{"compound": "sapphire (Al2O3)", "system": "Y_Al-Ca_Al pair, charge 0, spin 1/2, about C1 symmetry, nucleus: Ca with 6 O at 2.04 to 2.47 Å, part of the defect, 2.47 Å from the atom with the most spin", "method": "HSE06", "remark": "the isotropic part lacks core polarization", "A_iso(⁴³Ca) [MHz]": 4.09, "anisotropic ⁴³Ca hyperfine constant b (A∥ = a + 2b) [MHz]": -0.68}
{"compound": "wurtzite GaN", "space_group": "P6_3mc", "system": "F_N-Ca_Ga pair, charge 0, spin 1/2, about C1 symmetry, nucleus: Ca with 1 F at 2.18 Å and 3 N at 2.21 to 2.24 Å, part of the defect, 3.12 Å from the atom with the most spin", "method": "r2SCAN on HSE06 geometries", "remark": "this charge is never the stable one; the isotropic part lacks core polarization", "A_iso(⁴³Ca) [MHz]": -22.1, "anisotropic ⁴³Ca hyperfine constant b (A∥ = a + 2b) [MHz]": -3.20}
{"compound": "beta-Ga2O3", "space_group": "C2/m", "system": "Ca_Ga-Al_Ga pair, charge 0, spin 1/2, on the Ga site with 6 O at a mean 2.00 Å and the Ga site with 6 O at a mean 2.00 Å, about C1 symmetry, nucleus: Ca with 6 O at 2.14 to 2.32 Å, part of the defect, 2.32 Å from the atom with the most spin", "method": "HSE06", "remark": "the isotropic part lacks core polarization", "A_iso(⁴³Ca) [MHz]": 2.74, "anisotropic ⁴³Ca hyperfine constant b (A∥ = a + 2b) [MHz]": -0.17}